Computed values

## Mo3SnS4Se4 [Pmm2, no. 25], -2.25% biaxial strain in the (010) plane
PBE+D3(BJ) results
maximum first-shell Se–neighbour separation r_max: 2.702 Å
strain perpendicular to the (010) plane: 1.656 %

## MoReS2Se2 [Cm, no. 8], +3% biaxial strain in the (100) plane
PBE+D3(BJ) results
maximum first-shell Se–neighbour separation r_max: 2.603 Å
strain perpendicular to the (100) plane: -2.383 %

## Cd8SSeTe6 [Pmm2, no. 25], -1% biaxial strain in the (100) plane
GGA-PBE results
maximum first-shell Se–neighbour separation r_max: 2.709 Å
strain perpendicular to the (100) plane: 0.896 %

## Ga6Se7 [P2_1/m, no. 11], +0.5% biaxial strain in the (001) plane
GGA-PBEsol results
maximum first-shell Se–neighbour separation r_max: 2.773 Å
strain perpendicular to the (001) plane: -0.507 %

## SnGe7Se5Te3 [Pm, no. 6], +4.5% biaxial strain in the (001) plane
rev-vdW-DF2 results
maximum first-shell Se–neighbour separation r_max: 2.759 Å
strain perpendicular to the (001) plane: -2.269 %

## příbramite (CuSbSe2) [Pnma]
GGA-PBE results
maximum first-shell Se–neighbour separation r_max: 2.766 Å

## W3MoSe4Te4 [Pm, no. 6], -1.2% uniaxial strain along [100]
rev-vdW-DF2 results
maximum first-shell Se–neighbour separation r_max: 2.563 Å
mean transverse strain ε_trans: 0.234 %

## HfTaSe4 [P2/m, no. 10], +2.4% biaxial strain in the (100) plane
PBE+D3(BJ) results
maximum first-shell Se–neighbour separation r_max: 2.677 Å
strain perpendicular to the (100) plane: -0.975 %

## CdZn3S3Se [Cm, no. 8], +1.6% biaxial strain in the (001) plane
GGA-PBE results
maximum first-shell Se–neighbour separation r_max: 2.522 Å
strain perpendicular to the (001) plane: -1.581 %

## Cd4SSe2Te [Pmm2, no. 25], +1% uniaxial strain along [010]
GGA-PBEsol results
maximum first-shell Se–neighbour separation r_max: 2.648 Å
mean transverse strain ε_trans: -0.367 %

## Sn2S3Se [Cm, no. 8], -1.5% biaxial strain in the (100) plane
PBE+D3(BJ) results
maximum first-shell Se–neighbour separation r_max: 2.682 Å
strain perpendicular to the (100) plane: 1.368 %

## lead selenide [Cmcm, no. 63]
rev-vdW-DF2 results
maximum first-shell Se–neighbour separation r_max: 3.096 Å